crystal, system, theory, remark, result
Ti(0001)/RuAl(110) contact with hcp Ti below and CsCl-type RuAl above, "listed from the bottom up, matched at 10:6 surface cells, strained by up to 0.8%, each crystal's close-packed rows turned from the last one's by 19°", RPBE, the same calculation in r2SCAN missed its lab check; an idealized interface, work of adhesion between lower Ti and upper RuAl 3.96 J/m2
pseudomorphic Rh film on Al(100), -, RPBE, the same calculation in r2SCAN+rVV10 missed its lab check on wetting, "ΔE per atom for adding monolayer 1 from unstrained bulk metal (< 0 for wetting) -0.71 eV; formation energy per atom of monolayer 2 relative to the unstrained bulk metal 0.52 eV; formation energy per atom of monolayer 3 relative to the unstrained bulk metal -0.03 eV; change in surface free energy from the first ML at 0 K, with the metal chemical potential set to the bulk metal -1.37 J/m2; adsorption energy per atom of the first monolayer, free-atom reference (positive = exothermic) 5.69 eV; burial energy per atom of the first monolayer, below the substrate's top layer -1.09 eV"
a shorted capacitor of polar (Pca21) ZrO2 (001) between Re(0001) electrodes, "8 cation planes thick, hcp Re strained to fit the film, abrupt single-domain model, polarization counted from cubic fluorite, planes counted from the interface that the polarization points away from", r2SCAN+rVV10, not checked against measurements; the electrode is strained by up to 6.0%, out-of-plane polar cation–anion displacement in cation layer 2 0.30 Å; out-of-plane polar cation–anion displacement in cation layer 3 0.32 Å; out-of-plane polar cation–anion displacement in cation layer 4 0.33 Å; out-of-plane polar cation–anion displacement in cation layer 5 0.33 Å; out-of-plane polar cation–anion displacement in cation layer 6 0.34 Å; out-of-plane polar cation–anion displacement in cation layer 7 0.34 Å
"thermal ALD of TiAl on Al-terminated γ-TiAl(110) from TiCpCl3, then AlH(CH3)2", "doses: 10 Pa for 2 s then 100 Pa for 10 s, with 5 s purges", a mean-field microkinetic model on optB88-vdW//rev-vdW-DF2 (worse than guessing on published processes), "this model missed its lab check; the model has no sink for the precursor's carbon, so any that stays limits growth; no growth of TiAl, with solid TiC favoured; that may be false, as this functional puts deposition too far uphill; not yet steady", net areal density of Al atoms added per cycle at 200 °C 0.024 atoms/nm²; net areal density of Ti atoms added per cycle at 200 °C 0.00 atoms/nm²